(100)-oriented MoCoNi2Si5 surface (space group I-4m2), 7.5 Å film
functional: LDA
workfunction: 4.7 eV

Rb2NaMnF6, thin film exposing the (100) face, about 12 Å thick, with Br for the outermost F
functional: HSE06
remark: doubtful
workfunction: 5.2 eV